Computed values

Formula, System, Method, Remark, Result
SiH2(NHtBu)2 adsorbed on amorphous Al2O3 with 7.2 OH per nm², 0.45 intact molecules per nm², ωB97M-V//r²SCAN+rVV10, "not checked against measurements; one small patch, and a learned potential made the glass; the surface is metastable, as it has a lower form", "energy of adsorption, negative when adsorption is favorable -1.22 eV"
SiH2 on the 2×1 reconstructed Si(100) surface terminated by one Cl per dimer atom, 0.85 intact molecules per nm², RPBE-D3//r²SCAN+rVV10, "not checked against measurements; at best metastable, as a reacted form is lower in r2SCAN+rVV10", "energy of adsorption, negative when adsorption is favorable -0.63 eV"
SiCl3CH2CHCH2 adsorbate on the Co/Si-terminated CoSi2(110) facet, -, optB88-vdW//rev-vdW-DF2, the same calculation in rev-vdW-DF2 missed its lab check, "E_ad (negative = bound) -1.48 eV; formation energy (gas-phase reference states: CH4, SiH4, HCl, H2) -1.18 eV"
"NbCl5 adsorbed on bare Ge(100), with buckled dimers (p(2×2))", "coverage 0.78 per nm², intact", HSE06-D3//r²SCAN+rVV10, "the same calculation in r2SCAN+rVV10 missed its lab check; partly dissociated, with a bond stretched by over 18%", "energy of adsorption, negative when adsorption is favorable -2.18 eV"
Ru(EtCp)2 adsorbed on bare Ir(111), 0.98 intact molecules per nm², rev-vdW-DF2, "the same calculation in r2SCAN+rVV10 missed its lab check; partly dissociated, with a bond stretched by over 18%; at best metastable, as a reacted form is lower in r2SCAN+rVV10", "energy of adsorption, negative when adsorption is favorable -1.09 eV"
MoBr3 on Si-terminated tetragonal MoSi2(112), -, RPBE//rev-vdW-DF2, the same calculation in rev-vdW-DF2 missed its lab check, E_ad (negative = bound) -3.67 eV; formation energy w.r.t. Mo(s) + HBr(g) + H2(g) -3.32 eV
"XeF2/m-HfO2(-111) adsorption system, fluorinated surface with 18.3 fluorine atoms/nm²", 0.76 intact molecules per nm², rev-vdW-DF2//r²SCAN+rVV10, "not checked against measurements; the surface is metastable, as it has a lower form; a bond of the surface opens", "energy of adsorption, negative when adsorption is favorable -0.74 eV"
surface-bound CH3CH(CH3)CH3 on aluminum-terminated RuAl(100), -, rev-vdW-DF2, this method missed its lab check, E_ad (negative = bound) -0.37 eV; formation energy w.r.t. CH4(g) + H2(g) 1.53 eV
"W(NtBu)2(NMe2)2 adsorbed on TiN(111), with a full layer of O in the places of the next N, and H on one O in three", 0.62 intact molecules per nm², vdW-DF2, "not checked against measurements; an idealized termination; at best metastable, as a reacted form is lower in r2SCAN+rVV10", "energy of adsorption, negative when adsorption is favorable -1.11 eV"
RuO4 on clean α-MoO3(010), 0.77 intact molecules per nm², ωB97M-V//r²SCAN+rVV10, not checked against measurements, "energy of adsorption, negative when adsorption is favorable -0.37 eV"
CoCp2 adsorbed on Al/Co-terminated CoAl(110), -, RPBE//rev-vdW-DF2, the same calculation in rev-vdW-DF2 missed its lab check; the program warned about an electronic state, E_ad (negative = bound) 0.10 eV; formation energy w.r.t. Co(s) + CH4(g) + H2(g) 13.67 eV
H2S/α-cristobalite SiO2(101) with 4.9 NH2 nm⁻², 0.61 intact molecules per nm², RPA+rSE@PBEsol//r²SCAN+rVV10, "not checked against measurements; the surface is metastable, as it has a lower form", "energy of adsorption, negative when adsorption is favorable -0.41 eV"
"SiMe3(NEt2) adsorbed on Mo(110), with half a layer of O in threefold hollows (2×1)", 0.89 intact molecules per nm², vdW-DF2, not checked against measurements, "energy of adsorption, negative when adsorption is favorable -0.73 eV"
"H2S adsorbed on hydroxylated bixbyite In2O3(111), with 3.4 bridging OH per nm²", "coverage 0.56 per nm², intact", RPA@PBEsol//r²SCAN+rVV10, "not checked against measurements; at best metastable, as a reacted form is lower in r2SCAN+rVV10", "energy of adsorption, negative when adsorption is favorable -0.40 eV"
thiophene adsorbed on bare Cu(111), 1.14 intact molecules per nm², rev-vdW-DF2, the same calculation in r2SCAN+rVV10 missed its lab check, "energy of adsorption, negative when adsorption is favorable -0.63 eV"
O3 adsorbed on β-Si3N4(0001) with 6.0 NH2 and 6.0 NH per nm², "coverage 0.67 per nm², intact", RPBE-D3//r²SCAN+rVV10, "not checked against measurements; the gap nearly closes, so it's sensitive to the cell and method; at best metastable, as a reacted form is lower in r2SCAN+rVV10", "energy of adsorption, negative when adsorption is favorable -0.62 eV"
"hexafluorobutadiene adsorbed on bare Si0.5Ge0.5(100), with buckled dimers (p(2×2))", 0.82 intact molecules per nm², HSE06-D3//r²SCAN+rVV10, the same calculation in r2SCAN+rVV10 missed its lab check; one random arrangement of the alloy, "energy of adsorption, negative when adsorption is favorable -2.49 eV"
"NH3 adsorbed on AlN(0001), with NH2 on three in four of the top Al atoms and NH3 on the rest", 1.00 intact molecules per nm², RPBE-D3//r²SCAN+rVV10, not checked against measurements; the slab has an unscreened polarization field, "energy of adsorption, negative when adsorption is favorable -0.22 eV"
tmeda adsorbed on Ni/Si-terminated NiSi(111), tmeda: tetramethylethylenediamine, RPBE//rev-vdW-DF2, the same calculation in rev-vdW-DF2 missed its lab check, E_ad (negative = bound) 0.08 eV; formation energy w.r.t. CH4(g) + NH3(g) + H2(g) 7.24 eV
NH2 on the (101) face of fluorinated anatase TiO2 with 5.2 terminal F and 5.2 bridging F per nm², 0.86 intact molecules per nm², rev-vdW-DF2//r²SCAN+rVV10, not checked against measurements, "energy of adsorption, negative when adsorption is favorable -0.46 eV"
"TiCl4 on the fluorinated (0001) surface of wurtzite ZnO, bridging F density 5.6 nm⁻²", 0.92 intact molecules per nm², ωB97M-V//r²SCAN+rVV10, "not checked against measurements; partly dissociated, with a bond stretched by over 18%; the slab has an unscreened polarization field; a bond of the surface opens", "energy of adsorption, negative when adsorption is favorable -2.47 eV"
thiophene adsorbed on bare NiAl(110), 1.08 intact molecules per nm², r²SCAN+rVV10, this method missed its lab check, "energy of adsorption, negative when adsorption is favorable -0.73 eV"
XeF2 over a complete fcc-hollow H adlayer on Ru(0001), 0.99 intact molecules per nm², rev-vdW-DF2, "not checked against measurements; at best metastable, as a reacted form is lower in r2SCAN+rVV10", "energy of adsorption, negative when adsorption is favorable -0.23 eV"
"AlMe3 adsorbed on GaAs(100)-(2×2), ending in As dimers with one H each", "coverage 0.78 per nm², intact", r²SCAN+rVV10, "not checked against measurements; counts from the monomer, though the vapour can be largely dimers", "energy of adsorption, negative when adsorption is favorable -0.90 eV"
CH3NCH2 adsorbed on Al/Rh-terminated RhAl(110), -, rev-vdW-DF2, this method missed its lab check, E_ad (negative = bound) -1.34 eV; formation energy w.r.t. CH4(g) + NH3(g) + H2(g) 1.77 eV
NMe3 adsorbed on bare W(110), 0.88 intact molecules per nm², r²SCAN+rVV10, this method missed its lab check, "energy of adsorption, negative when adsorption is favorable -1.42 eV"
atomic O on bare m-ZrO2 (-111), adsorbate loading of 0.75 per nm², RPBE-D3//r²SCAN+rVV10, not checked against measurements, "energy of adsorption, negative when adsorption is favorable -2.57 eV; E_ads (vs. ½ O2) 0.33 eV"
MoF6 adsorbed at the bare (010) face of β-Ga2O3, 0.73 intact molecules per nm², rev-vdW-DF2//r²SCAN+rVV10, "not checked against measurements; partly dissociated, with a bond stretched by over 18%; the surface is metastable, as it has a lower form; at best metastable, as a reacted form is lower in r2SCAN+rVV10; a bond of the surface opens", "energy of adsorption, negative when adsorption is favorable -2.32 eV"
Al(CH3)I2 adsorbed on Al-terminated Al3Ti(110), -, optB88-vdW//rev-vdW-DF2, "the same calculation in rev-vdW-DF2 missed its lab check; some starts fell apart, so it may be short-lived", "E_ad (negative = bound) -1.99 eV; formation energy referenced to solid Al and gas-phase CH4, HI and H2 -3.50 eV"
"H2(ads) on HfSi(210) (Si-term., b < c < a)", -, RPBE//rev-vdW-DF2, the same calculation in rev-vdW-DF2 missed its lab check, E_ad (negative = bound) -0.18 eV
CH4 adsorbate on the Al/Ir-terminated IrAl(110) facet, -, RPBE//rev-vdW-DF2, the same calculation in rev-vdW-DF2 missed its lab check, E_ad (negative = bound) 0.05 eV
cyclo[CH(SiH3)CHCHCHCH] adsorbed on Si-terminated PtSi(011) (axes b < a < c), -, RPBE//rev-vdW-DF2, the same calculation in rev-vdW-DF2 missed its lab check, E_ad (negative = bound) -0.94 eV; formation energy w.r.t. SiH4(g) + CH4(g) + H2(g) 5.73 eV